{"formula": "NbTaV", "sg": "Imma", "case": "+1.5% shear strain between [100] and [001]", "xc": "SevenNet-l3i5 (machine-learned potential)", "frequency of the lowest Γ-point optical mode (negative values denote imaginary frequencies) [cm-1]": 74.11}